Computed values

Cl at the Σ3 (112)[1-10] symmetric tilt grain boundary in fcc Rh (1.41 solute atoms per nm²) was studied in DFT-PBEsol (remark: the same calculation in r2SCAN missed its lab check), where its energy change on moving the solute from its most stable bulk Rh site to the most stable segregation site (negative if bound) equals -1.12 eV.